DFT results

Task: estimate the r2SCAN meta-GGA result for BaNbO3 in P63/mmc.
Answer: shear modulus 75 GPa and Young's modulus 193 GPa

Task: estimate the r2SCAN meta-GGA result for MnCa$_3$N$_3$ in R$\bar{3}$c, #167.
Answer: bulk modulus 84 GPa

Task: estimate the r²SCAN+rVV10 result for GaCa$_4$NaAs$_2$Te$_3$ in P2$_1$/c, #14.
Answer: magnetic moment 0.00 μB/atom

Q: What does HSEsol give for NaCsTe in P4/nmm, #129?
A: The formation energy is -1.15 eV/atom.

Q: What does r2SCAN meta-GGA give for W$_2$NdKO$_8$ in I$\bar{4}$, #82?
A: The density is 6.53 g/cm³ and the energy above competing phases is 25 meV/atom.

Q: What does r2SCAN meta-GGA give for TiTaMo in P3m1?
A: The bulk modulus is 189 GPa.

Task: estimate the r2SCAN meta-GGA result for the (201) surface of MnFe2B in Pnma.
Answer: surface energy 2.57 J/m2

Q: What does DFT (PBEsol) give for WRh in Pmma?
A: The bulk modulus is 320 GPa.

Q: What does r2SCAN meta-GGA give for AlAg$_2$Zr$_2$ in P4mm, #99?
A: The formation energy is -0.20 eV/atom.

Task: estimate the HSE06 hybrid DFT result for Zr2GeAsS4 in P-3m1.
Answer: calculated least direct gap 1.24 eV, calculated band gap with spin-orbit coupling 0.60 eV, density 3.66 g/cm³ and energy above competing phases 12 meV/atom

Task: estimate the r2SCAN meta-GGA result for Na$_{13}$K$_2$ in P4$_2$/mnm, #136.
Answer: density 0.99 g/cm³, energy above competing phases 20 meV/atom, cohesive energy 1.03 eV/atom and states at Fermi level 0.47 per eV per atom

Task: estimate the HSE06 hybrid DFT result for Ga4Sb3As in I-42m.
Answer: calculated least direct gap 0.88 eV and calculated band gap with spin-orbit coupling 0.66 eV
Experiment gives GaAs0.25Sb0.75 (alloy, F-43m) a band gap of 0.68 eV (polycrystal, 300 K, optical).

Task: estimate the r²SCAN+rVV10 result for AlTe in C2/m, #12.
Answer: density 4.06 g/cm³, energy above competing phases 10 meV/atom and cohesive energy 3.56 eV/atom

Task: estimate the r2SCAN meta-GGA result for the (110) surface of K2ZnO2 in I4/mmm (remark: on (110), C next to K and Zn, H to O).
Answer: energy of CH4's fragments side by side in r2SCAN 0.18 eV

Q: What does r²SCAN+rVV10 give for As$_2$O$_3$ in Pccn, #56?
A: The formation energy is -1.24 eV/atom.
As measured, As2O3 (phase not stated) has a formation enthalpy of -156.4 kcal/mol (298 K).

Task: estimate the r2SCAN meta-GGA result for KBa3Sr4Ir4Ta4O24 in P-42m.
Answer: volume 12.9 Å³/atom